| formula | space group | case | theory | result |
|---|---|---|---|---|
| Mg₅ZnO₆ | R32, #155 | In substituting for Zn (InZn), 1 of 4 replaced | r2SCAN meta-GGA | unit-cell edge length a 6.071 Å; unit-cell edge length c 12.74 Å; ⟨d⟩ from the doped site to its 5 NNs 2.151 Å; lattice volume change on a per-atom basis 2.263 % |
| ZrNb₂Mo₂ | - | slab cut parallel to the (001) plane, with a thickness of about 9 Å, orientation given in the ordered crystal's own axes | DFT (PBEsol) | unit-cell edge length a 3.242 Å; unit-cell parameter b 22.80 Å; mean nearest-neighbor separation 2.703 Å; vertical height h between the lowest and highest atoms 7.062 Å |
| Co₂Ni₂Si₃Ge₅ | Cm, #8 | - | r2SCAN meta-GGA | unit-cell edge length a 5.541 Å; unit-cell parameter b 10.69 Å; unit-cell edge length c 5.542 Å |
| Cu₄Zn₄Al | I4/mmm, #139 | Au substituting for Zn (AuZn), 1 of 12 replaced | r2SCAN meta-GGA | unit-cell edge length a 7.870 Å; unit-cell edge length c 3.772 Å; ⟨d⟩ from the doped site to its 12 NNs 2.673 Å; lattice volume change on a per-atom basis 1.331 % |
| MnFe2PtNi2 | Pm | Li substituting for Ni (next to 6 Fe, 2 Mn, 3 Ni and 1 Pt), 25% Li | DFT (PBEsol) | unit-cell edge length a 4.415 Å; unit-cell parameter b 2.625 Å; unit-cell edge length c 6.254 Å; ⟨d⟩ from the doped site to its 12 NNs 2.568 Å; lattice volume change on a per-atom basis 0.510 % |
| D022 niobium trialuminide | - | Ni substituting for Al (NiAl) (site 1 of 2), 1 of 27 replaced | r2SCAN meta-GGA | unit-cell edge length a 3.825 Å; unit-cell edge length c 8.574 Å; ⟨d⟩ from the doped site to its 12 NNs 2.784 Å; lattice volume change on a per-atom basis -0.519 % |
| Ruddlesden–Popper Sr₃Ti₂O₇ | - | Ir substituting for Sr (IrSr) (9-fold site), 1 of 12 replaced | HSE06 hybrid DFT | unit-cell edge length a 3.900 Å; unit-cell edge length c 20.26 Å; lattice volume change on a per-atom basis 0.237 % |
| hexagonal BaFeO₃ | - | As substituting for Fe (AsFe) (site 2 of 2), 1 of 6 replaced | r2SCAN meta-GGA | unit-cell edge length a 5.641 Å; unit-cell edge length c 13.71 Å; ⟨d⟩ from the doped site to its 6 NNs 1.858 Å; lattice volume change on a per-atom basis 0.876 % |
| In3Se2 | R-3m | S substituting for Se, 1 in 14 | r2SCAN meta-GGA | unit-cell edge length a 4.090 Å; unit-cell edge length c 27.80 Å; ⟨d⟩ from the doped site to its 6 NNs 2.908 Å; lattice volume change on a per-atom basis -0.504 % |
| B2 TiRu | - | Na substituting for Ti (NaTi), 3.7% Na doping | r2SCAN meta-GGA | unit-cell edge length a 3.068 Å; ⟨d⟩ from the doped site to its 8 NNs 2.727 Å; lattice volume change on a per-atom basis 0.174 % |
| ThZn₄ | I4/mmm, #139 | Al substituting for Zn (AlZn) (4-fold site), 1 of 20 replaced | r2SCAN meta-GGA | unit-cell edge length a 4.245 Å; unit-cell edge length c 10.29 Å; ⟨d⟩ from the doped site to its 4 NNs 2.554 Å; lattice volume change on a per-atom basis 0.309 % |
| HfSnSe₄ | P1̄, #2 | - | r2SCAN+D3(BJ) | unit-cell edge length a 3.775 Å; unit-cell parameter b 6.632 Å; unit-cell edge length c 6.648 Å; ρ_calc 6.455 g/cm3; mean nearest-neighbor separation 2.679 Å; mean bond length at the Hf site for 6-fold coordination 2.683 Å |